{"compound": "AlH(CH3) adsorbed on Al-terminated RuAl(100) precovered with 2.5 acac per nm²", "system": "1.61 nm² cell, acac: acetylacetonate", "method": "rev-vdW-DF2", "shortest bond from adsorbate Al to surface Al [Å]": 2.78, "shortest bond from adsorbate Al to surface Ru [Å]": 3.04, "shortest bond from adsorbate H to surface Al [Å]": 1.69, "Al-C bond length within the adsorbate [Å]": 1.98, "C-H bond length within the adsorbate [Å]": 1.10, "Al-H bond length within the adsorbate [Å]": 2.01}